Computed values

crystal; symmetry; method; top of the phonon bands (126-site supercell, without LO-TO splitting) [cm-1]
alpha-quartz GeO2; P3121; r²SCAN; 985